Calculated properties

surface reaction HCOOH_ads → CHOH_ads + O_ads on Rh(111) with 3.0 × 10¹⁴ cm⁻² of preadsorbed PF3, A = 1.01 nm² by harmonic transition-state theory on RPBE//rev-vdW-DF2 (remark: the barrier may be too high, as the path starts above the reactants' lowest state) => log10 of the forward rate constant in s⁻¹ (200 °C) -1.4, log10 of the forward rate constant in s⁻¹ (300 °C) 1.0, log10 of the forward rate constant in s⁻¹ (400 °C) 2.7
CH3CH2OH(ads) → CH2CH2OH(ads) + H(ads) on Ir(111) with 1.9 nm⁻² of preadsorbed hexafluoroacetylacetonate, 1.61 nm² cell, hfac: hexafluoroacetylacetonate by harmonic transition-state theory on RPBE//rev-vdW-DF2 (remark: the reactant is unbound in this method, so this means little) => log10 of the forward rate constant in s⁻¹ (200 °C) 4.4, log10 of the forward rate constant in s⁻¹ (300 °C) 5.8, log10 of the forward rate constant in s⁻¹ (400 °C) 6.8
elementary step RuCl2(CO)3* + H* ⟶ RuCl(CO)3* + HCl* on H-precovered Ru(0001) at 9.8 H per nm², A = 1.02 nm² by harmonic transition-state theory on RPBE//rev-vdW-DF2 (remark: the barrier may be too high, as the path starts above the reactants' lowest state; the barrier may be too low, as DFT didn't follow the whole path; DFT didn't follow the whole path; may be too fast, as any rise to the separated fragments isn't counted) => log10 of the forward rate constant in s⁻¹ (200 °C, per site at unit coverages) 0.4, log10 of the forward rate constant in s⁻¹ (300 °C, per site at unit coverages) 2.6, log10 of the forward rate constant in s⁻¹ (400 °C, per site at unit coverages) 4.2
elementary step CHNH2* + * → CHNH* + H* on NiAl(100) with Al termination by harmonic transition-state theory on rev-vdW-DF2 (remark: this method missed its lab check on barriers) => log10 of the forward rate constant in s⁻¹ (200 °C) 5.9, log10 of the forward rate constant in s⁻¹ (300 °C) 7.2, log10 of the forward rate constant in s⁻¹ (400 °C) 8.1, log10 of the backward rate constant in s⁻¹ (300 °C, per site at unit coverages) -2.4
dissociation of adsorbed SiH(CH3)3 to adsorbed SiH(CH3)2 and CH3 on the Mo(110) surface with N(CH3)2 preadsorbed at a coverage of 4.5 nm⁻², A = 1.12 nm² by harmonic transition-state theory on r2SCAN+rVV10//rev-vdW-DF2 (remark: the same calculation in rev-vdW-DF2 missed its lab check on clean surfaces' barriers; the layer rearranges into a higher form than its reference, and a lower one may exist; the barrier may be too low, as DFT didn't follow the whole path; may be too fast, as any rise to the separated fragments isn't counted) => log10 of the forward rate constant in s⁻¹ (200 °C) -8.9, log10 of the forward rate constant in s⁻¹ (300 °C) -5.2, log10 of the forward rate constant in s⁻¹ (400 °C) -2.7, log10 of the reaction probability per collision from the gas (300 °C, if the layer doesn't block it) -18.0